When La8Ge3PTe4 [R-3m] is calculated with r²SCAN+rVV10, the unscreened Drude plasma energy is 2.34 eV, the unscreened plasma energy (minimum over polarisation directions) is 2.25 eV, the lowest plasmon energy is 0.59 eV, the spectral width of the transmission window above the plasmon is 0.02 eV, the αs (opaque sample) is 66 % and the T_vis of a 10 nm film is 48 %.
When SrIn6Sn4 [P-6m2] is calculated with DFT-r2SCAN, the unscreened Drude plasma energy is 4.55 eV, the unscreened plasma energy (minimum over polarisation directions) is 4.35 eV, the lowest plasmon energy is 11.69 eV, the localised surface plasmon Q factor (−ε1/ε2) for 633 nm light is 0.81, the αs (opaque sample) is 25 % and the T_vis of a 10 nm film is 14 %.
We ran DFT-r2SCAN on Pr2Pt3Si5 [Ibam] and found that its unscreened Drude plasma energy is 3.12 eV, its unscreened plasma energy (minimum over polarisation directions) is 2.35 eV, its lowest plasmon energy is 17.15 eV, its αs (opaque sample) is 47 %, its T_vis of a 10 nm film is 27 % and its width of the photon-energy range with hyperbolic dispersion is 0.00 eV.
When Hf5Sn3S [P6_3/mcm] is calculated with DFT-r2SCAN, the unscreened Drude plasma energy is 2.62 eV, the unscreened plasma energy (minimum over polarisation directions) is 2.14 eV, the lowest plasmon energy is 17.81 eV, the αs (opaque sample) is 48 %, the T_vis of a 10 nm film is 25 % and the width of the photon-energy range with hyperbolic dispersion is 0.00 eV.
We ran DFT-r2SCAN on La2Pt4GaAl [P-3m1] and found that its unscreened Drude plasma energy is 4.82 eV, its unscreened plasma energy (minimum over polarisation directions) is 4.21 eV, its lowest plasmon energy is 12.48 eV, its localised surface plasmon Q factor (−ε1/ε2) for 633 nm light is 0.32, its αs (opaque sample) is 41 % and its T_vis of a 10 nm film is 40 %.
When LaCu2Ge2 [I4/mmm] is calculated with DFT-r2SCAN, the unscreened Drude plasma energy is 5.03 eV, the unscreened plasma energy (minimum over polarisation directions) is 4.90 eV, the lowest plasmon energy is 14.92 eV, the αs (opaque sample) is 46 %, the T_vis of a 10 nm film is 29 % and the width of the photon-energy range with hyperbolic dispersion is 0.00 eV.
We ran DFT-r2SCAN on Ta3V2B6 [Cmmm] and found that its unscreened Drude plasma energy is 4.58 eV, its unscreened plasma energy (minimum over polarisation directions) is 4.37 eV, its αs (opaque sample) is 42 %, its T_vis of a 10 nm film is 25 % and its average imaginary part of the interband relative permittivity (800–2500 nm) is 37.
When CrRh2Ir [P4/mmm] is calculated with DFT-r2SCAN, the unscreened Drude plasma energy is 6.78 eV, the lowest plasmon energy is 9.39 eV, the localised surface plasmon Q factor (−ε1/ε2) for 633 nm light is 0.63, the αs (opaque sample) is 24 %, the T_vis of a 10 nm film is 12 % and the width of the photon-energy range with hyperbolic dispersion is 0.00 eV.
When Zr2AgAu [P4mm] is calculated with DFT-r2SCAN, the unscreened Drude plasma energy is 4.33 eV, the unscreened plasma energy (minimum over polarisation directions) is 4.00 eV, the lowest plasmon energy is 13.36 eV, the αs (opaque sample) is 45 %, the T_vis of a 10 nm film is 17 % and the width of the photon-energy range with hyperbolic dispersion is 0.00 eV.
When K3Ag4F12 [Im-3] is calculated with DFT-r2SCAN, the unscreened Drude plasma energy is 3.64 eV, the lowest plasmon energy is 2.96 eV, the spectral width of the transmission window above the plasmon is 3.35 eV, the localised surface plasmon Q factor (−ε1/ε2) for 633 nm light is 4.2, the αs (opaque sample) is 27 % and the T_vis of a 10 nm film is 92 %.
When LaHfNbN3 [P2_1/m] is calculated with DFT-r2SCAN, the unscreened Drude plasma energy is 2.56 eV, the unscreened plasma energy (minimum over polarisation directions) is 1.84 eV, the lowest plasmon energy is 13.79 eV, the αs (opaque sample) is 60 %, the T_vis of a 10 nm film is 42 % and the width of the photon-energy range with hyperbolic dispersion is 0.00 eV.
When Nb10Ga6N [P-31m] is calculated with DFT-r2SCAN, the unscreened Drude plasma energy is 2.87 eV, the unscreened plasma energy (minimum over polarisation directions) is 1.91 eV, the lowest plasmon energy is 19.35 eV, the αs (opaque sample) is 43 %, the T_vis of a 10 nm film is 19 % and the width of the photon-energy range with hyperbolic dispersion is 0.00 eV.